CuAl$_2$ (space group I4/mcm, no. 140), C in an interstitial position, most stable site, C next to 4 Al, C taken from CH4 with release of H2 | r²SCAN (remark: not checked against measurements) | heat of solution without zero-point correction: 2.47 eV | heat of solution with zero-point correction: 1.90 eV
ZnO (P63mc) at a doping level of 1.2×10²¹ cm⁻³ (2.78% substitution of Zn by Ca), periodic array of neutral dopants, at the undoped r2SCAN lattice, no spin-orbit coupling | r²SCAN (remark: the same calculation in HSE06 missed its lab check) | calculated bandgap shift upon doping, measured between the host-like band edges: 0.087 eV
a-Ta$_2$O$_5$ with an OH site density of 4.7 sites/nm², tricarbonyl(2,3-dimethylbutadiene)ruthenium adsorbed, 1.27 nm² cell, gas at 10 Pa | transition-state theory on ωB97M-V//r2SCAN+rVV10 (remark: not checked against measurements; one patch of a glass that a learned potential made; the slab has a lower form) | log10 θ$_{mol}$,eq (fractional, non-reactive) at 250 °C: -3.7
low-density a-InGaZnO$_4$ (ρ = 4.75 g/cm³), Ga atom (bonded to 4 O; 3.23 Å from the defect) at an O vacancy holding two H (charge 0; as two H on metals; the missing O was bonded to 2 In, 1 Ga and 1 Zn; nearest metals In at 2.0 Å, Ga at 2.3 Å, In at 2.5 Å, Zn at 2.5 Å and Zn at 3.4 Å) | HSE06 on r2SCAN geometries (remark: such values missed their lab check; a learned potential made the glass) | gallium-71 quadrupolar coupling C_Q: 22.2 MHz
Co(0001) (clean surface), Cl atom (bonded to Mo, and to 2 Co of the surface) of intact adsorbed MoO2Cl2, coverage 1.19 per nm² | PBEsol ΔSCF on r2SCAN+rVV10 geometries (remark: its lab check passed, but had no case like this; partly dissociated, with a bond stretched by over 18%; at best metastable, as a reacted form is lower) | Cl 2p3/2 binding energy (referenced to the Fermi level, calibrated to one measured line): 198.74 eV
GaN (P63mc) with S on 2.78% of the N sites (1.2×10²¹ cm⁻³), periodic array of neutral dopants, at the undoped r2SCAN lattice, no spin-orbit coupling | HSE06 on r2SCAN geometries (remark: not checked against measurements) | E$_F$ − E$_C$: 1.342 eV
adlayer of C$_2$H$_5$ on the Al-terminated (110) surface of Al$_3$Ti, 1.4 nm² cell | rev-vdW-DF2 (remark: not checked against measurements; the surface itself rearranges; at best metastable in rev-vdW-DF2; may be far too high, as forms that rebuild the surface were set aside) | average formation energy per adsorbed species at 7.1 per square nanometre, relative to CH$_4$ and H$_2$ in the gas phase: 1.39 eV | average formation energy per adsorbed species at 10.0 per square nanometre, relative to CH$_4$ and H$_2$ in the gas phase: 2.09 eV
Pt(111) with 0.9 F per nm² on its terrace, etch step *Pt + *F → PtF(g) (the Pt is an adatom, and takes F from the terrace), 1.07 nm² cell | r2SCAN+rVV10 (remark: not checked against measurements; another form of the site takes a further ligand with no barrier; its electronic state is in doubt; the open-shell product is less sure; the saddle may be that of another motion) | overall energy barrier, desorption included (largest energy rise from any state to any later state): 4.94 eV
CsHg$_2$ (space group Imma, no. 74), r2SCAN structure, axes a < b < c | HSE06 | ballistic conductance per unit area across the (001) plane: 0.224 ×10¹⁵ S/m² | ballistic conductance per unit area across the (100) plane: 0.291 ×10¹⁵ S/m² | ballistic conductance per unit area across the (010) plane: 0.241 ×10¹⁵ S/m² | ballistic conductance per unit area across the (110) plane: 0.277 ×10¹⁵ S/m² | ballistic conductance per unit area across the (101) plane: 0.262 ×10¹⁵ S/m² | ballistic conductance per unit area across the (011) plane: 0.232 ×10¹⁵ S/m²
a single Ru adatom on Ta(110) with Ti in a quarter of its top layer | r2SCAN+rVV10 (remark: this method missed its lab check on metal adatoms; the slab's magnetism may be an artefact; the added element's arrangement is assumed) | adatom binding energy relative to the free atom (negative = bound): -6.933 eV
Zr$_3$Te (space group I$\bar{4}$, no. 82), r2SCAN structure | LAK + Boltzmann transport with a constant mean free path (remark: the same calculation in r2SCAN missed its lab check) | 295 K ordinary Hall coeff. (low field, B along a, − for electrons, + for holes): -0.947 ×10⁻¹⁰ m³/C | 295 K low-field ordinary Hall coefficient (B along c, electrons negative, holes positive): 6.57 ×10⁻¹⁰ m³/C | direction-averaged initial slope dρ_H/dB of the ordinary Hall resistivity at 295 K (negative if electron-like): 1.56 ×10⁻¹⁰ m³/C
fluorinated m-HfO$_2$(001) with 7.6 bridging F/nm², surface Hf atom (bonded to 4 O and 2 F, and to Cl of the adsorbate; 1.0 Å below the adsorbate-free surface's top heavy atom) beside intact adsorbed HfCl4, coverage 0.95 per nm² | PBEsol ΔSCF on r2SCAN+rVV10 geometries (remark: its lab check passed, but had no case like this; one of several forms of this termination; the surface is metastable, as it has a lower form; less sure for a transition metal in a compound) | Hf 4f7/2 core-level shift with respect to the substrate line: 0.05 eV
excess oxygen atom in a-TiSi, mean over cells, most stable site half filled in equilibrium with ideal triplet O2 gas | PBEsol on rescaled r2SCAN geometries (remark: not checked against measurements; a site's energy may be too low, if the glass itself settled; a most stable site has a host atom moved to another place, and a lower one may have been missed; a learned potential made the glass) | common logarithm of the gas pressure p (bar) at 25 °C: -123.1 | common logarithm of the gas pressure p (bar) at 100 °C: -96.5 | common logarithm of the gas pressure p (bar) at 400 °C: -49.3
SrIr2B2 (space group Fddd), r2SCAN structure, axes a < b < c | LAK + Boltzmann transport with a constant relaxation time (remark: the same calculation in r2SCAN missed its lab check on Hall coefficients for a constant mean free path; the mean Hall coefficient's sign depends on the scattering that is assumed; so anisotropic that a polycrystal's value can lie far from the mean) | 295 K ordinary Hall coeff. (low field, B along a, − for electrons, + for holes): 13.7 ×10⁻¹⁰ m³/C | ordinary low-field Hall coefficient R$_H$ for B ∥ b at 295 K (negative for electrons): -1.50 ×10⁻¹⁰ m³/C | 295 K low-field ordinary Hall coefficient (B along c, electrons negative, holes positive): -16.5 ×10⁻¹⁰ m³/C | direction-averaged initial slope dρ_H/dB of the ordinary Hall resistivity at 295 K (negative if electron-like): -1.44 ×10⁻¹⁰ m³/C
Me-amd* + BH$_2$* formation from BH$_2$N(C(CH$_3$)(NCH$_3$))(CH$_3$)* on a (0001)-oriented Ru surface, Me-amd: N,N'-dimethylacetamidinate | r2SCAN+rVV10//rev-vdW-DF2 (remark: not checked against measurements) | Δ$_r$E for separately adsorbed species: 0.54 eV
bare TiN(100), reaction [C4H9S]* + WF6 → F* + [C4H9S]WF5 at a full inhibitor layer of butanethiol (bound by BuSH → C4H9S* + ½ H2; 5.6 per nm²), 1.78 nm² cell | rev-vdW-DF2//r2SCAN+rVV10 (remark: not checked against measurements; in the adsorbed product the ligand only bridges to the surface; other bonds change too; the reference layer relaxed to a lower form) | energy of the adsorbed products relative to the separated reactants: 1.03 eV